Crystal	Space group	Case	Method	Remark	Result
a-In–Ga–Zn–O with cation ratio In:Ga:Zn = 5:1:3	-	O atom (bonded to 3 In and 1 Zn at 1.99 to 2.35 Å), sample 6, generated by quenching, no defect introduced	r2SCAN with semicore states	such values missed their lab check; a learned potential made the glass	NQCC C_Q for ¹⁷O 2.96 MHz
amorphous In-Ga mixed oxide with a molar In-to-Ga ratio of 3:1	-	O atom (bonded to 2 In and 2 Ga at 1.88 to 2.38 Å), sample 7, generated by quenching, no defect introduced	r2SCAN with semicore states	such values missed their lab check; a learned potential made the glass	NQCC C_Q for ¹⁷O 1.77 MHz
C	Fd-3m	Al on C's site next to a vacancy of C, charge -2, spin 1/2, about C2h symmetry, nucleus: C with 4 C at 1.53 to 1.55 Å, 2.45 Å from the atom with the most spin, mean of 4 alike	DD-PBE0 on HSE06 geometries	-	isotropic ¹³C hyperfine coupling constant 7.12 MHz; ¹³C anisotropic hyperfine parameter b (A∥ = a + 2b) 1.76 MHz; site spin magnetisation (Voronoi-cell integration) 0.011 electrons
rearranged form of bare C54-TiSi2(001), after adsorbing 15.3 Br per nm²	-	removal of one surface atom as TiBr4(g), lateral cell area of 1.57 nm²	rev-vdW-DF2//r2SCAN+rVV10	not checked against measurements; a lower structure may exist; a rebuilt layer, which a real surface needn't reach; an upper bound; r2SCAN+rVV10's magnetism here may be an artefact	ΔE_removal at the most favorable site found, with any ligands drawn from the surface 2.32 eV
rutile SnO2	P42/mnm	C on O's site, net spin 0 μB at charge +6 and 1 μB at charge +5	HISS	it has rearranged away from the named sites; the same atoms are lower as another defect; one charge is never the lowest (negative U); an unsure charge correction	total mass-weighted distortion ΔQ (+6/+5) 3.44 amu^½ Å; largest atomic displacement between the +6 and +5 charge states 0.18 angstrom
corundum (alumina)	-	Si_Al-Zn_Al complex, charge +1, spin 1/2, about C1 symmetry, nucleus: O with 3 Al at 1.87 to 1.95 Å and 1 Zn at 1.92 Å, 3.91 Å from the atom with the most spin	DD-PBE0 on HSE06 geometries	-	isotropic hyperfine interaction with the oxygen-17 nucleus -26.9 MHz; anisotropic ¹⁷O hyperfine coupling constant b (A∥ = a + 2b) -30.7 MHz; ¹⁷O CQ -4.56 MHz; site spin magnetisation (Voronoi-cell integration) 0.177 electrons
clean (111) surface of copper	-	F atom (bonded to Si; one of 2 alike) of intact adsorbed SiF2, adsorbate coverage of 1.14 per nm²	RPBE ΔSCF on r2SCAN+rVV10 geometries	its lab check passed, but had no case like this	F 1s binding energy (referenced to the Fermi level, calibrated to one measured line) 685.47 eV
Sn	I41/amd	white-tin-type structure, in tension along [100], other stresses relaxed	r2SCAN meta-GGA	past the peak, where the crystal may have given way	strain energy at 5% tensile strain 11.6 meV atom⁻¹